Crystal	Symmetry	Case	Method	Remark	Result
Ge2ZrTiO6	Amm2	-	DFT-PBE	-	frequency of the lowest Γ-point optical mode (negative values denote imaginary frequencies) -194.3 cm⁻¹; average ε∞ 5.852; mean long-wavelength refractive index 2.419
ordered SnS0.5Se1.5	-	nanosheet	DFT-HSE06	-	CBM depth below vacuum 5.05 eV
SnSi11	Pmm2, #25	-	GW (G₀W₀@PBEsol)	doubtful: the step to a band edge, which was taken from another method's bands, may not hold here	calculated smallest valence-to-conduction band gap at the same k-point 0.733 eV
Fe3Co3AsP2	Pm, #6	-	DFT-PBE	-	cell volume per atom 11.4 Å³ per atom
CSi3	P-4m2, #115	+4.5% shear deformation between [100] and [001]	DFT-PBE	-	N(EF) 0.120 states/eV per atom; E_strained − E_unstrained 10.50 meV per atom; shear stress σs 5.023 GPa
HfCr2N3	I4/mmm, #139	-	WC	-	net magnetic moment μ 0.88 Bohr magnetons per atom
PbAu2ZrSe4	Imm2	-	MS2	doubtful: it includes the strain energy of another functional's geometry	enthalpy of formation -0.32 eV/atom
ordered In0.5Al0.5N	P3m1, #156	[1-100] axis strained by +2.25%, remaining dimensions unchanged	DFT-PBEsol	-	mean nearest-neighbor separation 1.963 angstrom; minimum distance from Al to its nearest neighbors 1.876 angstrom; distance from aluminum to the furthest atom in its first coordination sphere 2.017 angstrom
NaCrW2O8	P2/c	-	PBE+U	-	enthalpy of formation -2.26 eV/atom
Sr2NbTiO6	P4/mmm, #123	-	MACE-MPA-0 (machine-learned potential)	without LO-TO splitting	highest phonon wavenumber at q = 0 (without LO–TO splitting) 643 cm⁻¹
Ga5AsSb4	Imm2	-	DFT-PBE	-	unit-cell edge length a 4.345 angstrom; b lattice parameter 21.66 angstrom; c lattice constant 6.100 angstrom; calculated density 5.269 g/cm3; mean nearest-neighbor separation 2.616 angstrom; minimum distance from Sb to its nearest neighbors 2.672 angstrom
RhCu	P-6m2, #187	-	PW91	-	calculated band-gap energy 0.00 eV
ordered Sc0.5In0.5N	R-3m, #166	under biaxial strain of -3.6% in the (0001) plane	DFT-PBEsol	without LO-TO splitting	highest phonon wavenumber at q = 0 (without LO–TO splitting) 626 cm⁻¹
Ti3V2CN4	R-3m, #166	-	WC	-	mean density of states in a window of roughly ±0.2 eV centred on EF 0.479 states/eV per atom
WSSe	P-3m1	-	PET-OMAD-S+D3(BJ) (machine-learned potential)	-	E − E(P-6m2 order, 0% unlike pairs) -0.509 meV per atom
BP	-	nanosheet	DFT-PBE	-	calculated band-gap energy 0.89 eV
K6CoGe2O8	P-1	-	PBE+U	-	net magnetic moment μ 0.18 Bohr magnetons per atom
TaVO5	I4mm, #107	-	DFT-PBEsol	-	enthalpy of formation -2.43 eV/atom
SnGeO4	Pmn21	+3.38% shear strain between [001] and [100]	rigid-ion Morse (force field)	-	E_strained − E_unstrained 4.467 meV per atom; shear stress σs 3.975 GPa
Nb3Cr2N5	C2/m, #12	-	RPBE	-	calculated band-gap energy 0.00 eV
ordered Sc0.75Al0.25N	C2/m, #12	-	DFT-PBE	doubtful: the gap is so narrow that the bands may be inverted	directionally averaged hole effective mass (harmonic mean) 0.401 m0
ordered LiTa0.5Nb0.5O3	R-3, #148	-	DFT-PBE	without LO-TO splitting	highest phonon wavenumber at q = 0 (without LO–TO splitting) 865 cm⁻¹
ordered PbSi0.5Ge0.5N2	P3m1, #156	under biaxial strain of +1% in the (0001) plane	r2SCAN+rVV10	-	E_strained − E_unstrained 3.158 meV per atom; mean in-plane stress σ∥ (positive = tensile) 3.128 GPa
ordered In0.75Ga0.25Te	Pm, #6	-	HSE06@PBE	-	calculated smallest valence-to-conduction band gap at the same k-point 0.780 eV
K4CdP2	R-3m	-1.6% uniaxial strain along [11-20]	DFT-r2SCAN	-	electron effective mass 0.29 m0
NiPdAs	P-62m	-	MACE-MPA-0 (machine-learned potential)	-	enthalpy of formation -0.19 eV/atom
Cr2Al3Si	Fd-3m, #227	-	DFT-PBE	-	enthalpy of formation -0.13 eV/atom
L10 AuAg	P4/mmm, #123	under uniaxial strain of +1.5% in the [100] direction	EAM (force field)	-	E_strained − E_unstrained 1.206 meV per atom; uniaxial tensile stress (negative in compression) 1.478 GPa
Ni3GeSi2	Pm, #6	under uniaxial strain of -2% in the [001] direction	DFT-r2SCAN	doubtful: the k-mesh, or the interpolation on it, may be too coarse	E_strained − E_unstrained 0.989 meV per atom; uniaxial tensile stress (negative in compression) 0.185 GPa
YAlO3	R32	-1.2% uniaxial strain along [1-100]	DFT-PBEsol	doubtful	directionally averaged hole effective mass (harmonic mean) 1.660 m0
Al4Te2SeS	Pm	+0.5% biaxial strain in the (100) plane	DFT-PBE	-	cell volume per atom 29.3 Å³ per atom
In3Au5O4	C2/m	-	DFT-PBE	-	calculated density 9.621 g/cm3; mean nearest-neighbor separation 2.142 angstrom; b lattice parameter 6.380 angstrom; c lattice constant 6.257 angstrom; conventional unit cell angle β 112.9 degrees; mean distance d_avg of the 2 nearest atoms from the Au site 2.052 angstrom